| Crystal | Case | Theory | Remark | ΔE_B(O 1s, initial state) with respect to the pristine-film O average [eV] | O 1s binding energy shift in the initial-state approximation, relative to the same atom without the defect [eV] |
|---|---|---|---|---|---|
| amorphous indium zinc oxide with an atomic In:Zn ratio of 2:1 | O atom (bonded to 3 In and 1 Zn; to 2 In and 1 Zn without the defect; 2.82 Å from the defect) at interstitial H (charge +1; as a hydroxyl; nearest metals In at 2.5 Å, In at 2.6 Å, Zn at 2.7 Å, In at 2.8 Å and Zn at 2.9 Å) | DFT (r2SCAN) | not checked against measurements; a learned potential made the glass; without the cell's charged background, about 0.2 eV higher per unit of positive charge; with the core hole its sign may differ | 0.01 | 0.07 |
| amorphous In-Ga-Zn oxide (In:Ga:Zn = 2:3:1) | O atom (bonded to 3 In; 3.97 Å from the defect) at an O vacancy with one H 2.9 Å away (charge -1; as H on metal; the missing O was bonded to 1 In and 2 Ga; the metals nearest to the vacant site are Ga at 1.4 Å, Ga at 1.6 Å, In at 2.2 Å, Ga at 2.8 Å and Ga at 3.5 Å) | DFT (r2SCAN) | not checked against measurements; a learned potential made the glass; metals trap two of the electrons, and in HSE06 such forms are almost never as stable as charge +1; without the cell's charged background, about 0.2 eV higher per unit of positive charge; with the core hole its sign may differ | -0.42 | 0.02 |
| non-crystalline In–Ga–Zn oxide with [In]:[Ga]:[Zn] = 3:2:1 | O atom (bonded to 1 In and 3 Ga; 2.42 Å from the defect) at interstitial H (charge -1; as H on metal; nearest metals In at 1.8 Å, Ga at 2.0 Å, Zn at 2.0 Å, Ga at 2.8 Å and Ga at 3.1 Å) | DFT (r2SCAN) | not checked against measurements; a learned potential made the glass; usually not the lowest form at this charge; without the cell's charged background, about 0.2 eV higher per unit of positive charge; with the core hole its sign may differ | 0.29 | -0.29 |